Calculated properties

[r2SCAN+rVV10] La2CuTe4 [P21/m]: net magnetization = 0.00 Bohr magnetons per atom
[DFT-r2SCAN] Cu3Te2 [P-421m, no. 113]: net magnetization = 0.00 Bohr magnetons per atom
[DFT-r2SCAN] cubic CsSnBr3 [Pm-3m]: net magnetization = 0.00 Bohr magnetons per atom
[DFT-r2SCAN] ThAu [Cmcm]: net magnetization = 0.23 Bohr magnetons per atom
[DFT-PBEsol] Mg3GaN [Pm-3m, no. 221]: net magnetization = 0.00 Bohr magnetons per atom
[r2SCAN+rVV10] BiBr2Cl [Pnma, no. 62]: net magnetization = 0.00 Bohr magnetons per atom
[r2SCAN+rVV10] Tl2PtS2 [Cmce, no. 64]: net magnetization = 0.00 Bohr magnetons per atom
[DFT-HSE06] CaZn2As2 [P-3m1, no. 164]: net magnetization = 0.00 Bohr magnetons per atom
[r2SCAN+rVV10] As2O3Te2Cl8 [I-4]: net magnetization = 0.00 Bohr magnetons per atom
[DFT-r2SCAN] CeCdN2 [P3m1, no. 156]: net magnetization = 0.00 Bohr magnetons per atom
[DFT-r2SCAN] HoAg2Al [Fm-3m, no. 225] (remark: 4f moments left out): net magnetization = 0.00 Bohr magnetons per atom
[r2SCAN+rVV10] rock-salt ytterbium(II) oxide: net magnetization = 0.00 Bohr magnetons per atom
[DFT-HSE06] GdIrH6 [F-43m, no. 216]: net magnetization = 0.88 Bohr magnetons per atom
[r2SCAN+rVV10] LaAg(IO3)4 [Cc, no. 9]: net magnetization = 0.00 Bohr magnetons per atom
[r2SCAN+rVV10] CaPb2Cl6 [Immm, no. 71]: net magnetization = 0.00 Bohr magnetons per atom
[DFT-r2SCAN] ScHf2C3 [I4/mmm]: net magnetization = 0.00 Bohr magnetons per atom